Sc4FeTe (C2/c, monoclinic); PBEsol+DMFT; largest lasting magnetic moment of any d shell in the paramagnetic regime: 0.073 μ_B; max. d-shell μ_inst: 1.738 μ_B; m*/m_band: 1.020
MoTe2 (P21/m); PBEsol+DMFT; largest lasting magnetic moment of any d shell in the paramagnetic regime: 0.090 μ_B; max. d-shell μ_inst: 1.755 μ_B; m*/m_band: 1.065
BaAg2VSe3S (P1, triclinic); PBEsol+DMFT; largest lasting magnetic moment of any d shell in the paramagnetic regime: 1.260 μ_B; max. d-shell μ_inst: 2.031 μ_B; m*/m_band: 2.338
RuCo4NiCu2 (Immm, orthorhombic); PBEsol+DMFT; largest lasting magnetic moment of any d shell in the paramagnetic regime: 0.980 μ_B; max. d-shell μ_inst: 1.666 μ_B; m*/m_band: 2.437
TaRuCoZn(110) slab (F-43m, cubic), 4.2-Å-thick slab; PBEsol+DMFT; largest lasting magnetic moment of any d shell in the paramagnetic regime: 0.279 μ_B; max. d-shell μ_inst: 1.468 μ_B; m*/m_band: 1.342
Ta3Mo (P4/nmm), neutral Mo vacancy, 32-atom cell; PBEsol+DMFT; largest lasting magnetic moment of any d shell in the paramagnetic regime: 0.100 μ_B; max. d-shell μ_inst: 1.712 μ_B
Hf2VAuC (P4/mmm), neutral V vacancy, 30-atom cell; PBEsol+DMFT; largest lasting magnetic moment of any d shell in the paramagnetic regime: 1.279 μ_B; max. d-shell μ_inst: 2.140 μ_B
V5W3 (Cmmm, orthorhombic); PBEsol+DMFT; largest lasting magnetic moment of any d shell in the paramagnetic regime: 0.294 μ_B; max. d-shell μ_inst: 1.882 μ_B; m*/m_band: 1.240
CsRhS2 (C2/m); PBEsol+DMFT; largest lasting magnetic moment of any d shell in the paramagnetic regime: 0.031 μ_B; max. d-shell μ_inst: 1.169 μ_B
BaVNiP2 (I-4m2, tetragonal); PBEsol+DMFT; largest lasting magnetic moment of any d shell in the paramagnetic regime: 0.763 μ_B; max. d-shell μ_inst: 1.989 μ_B; m*/m_band: 1.697
Ca2MnIr4P3 (P-4m2), Cu substituting for Ir (site 2 of 3), 25% Cu; PBEsol+DMFT (remark: not the ground state); largest lasting magnetic moment of any d shell in the paramagnetic regime: 3.059 μ_B; max. d-shell μ_inst: 3.326 μ_B
ZrVSb (I4/mmm, tetragonal); PBEsol+DMFT; largest lasting magnetic moment of any d shell in the paramagnetic regime: 0.289 μ_B; max. d-shell μ_inst: 1.886 μ_B; m*/m_band: 1.227